First-principles data

When a surface Al atom (bonded to 4 O; 2.4 Å below the adsorbate-free surface's top heavy atom) beside reacted ZnEt2 (split into C2H5Zn (on O) and C2H5 (on Al)) on bare a-Al₂O₃ (adsorbate coverage of 0.90 per nm²) is calculated with r²SCAN+rVV10 (remark: one small patch, and a learned potential made the glass; other products may be lower), the shortest Al–O bond length is 1.75 Å and the distance from Al to its farthest bonded O neighbor is 1.79 Å.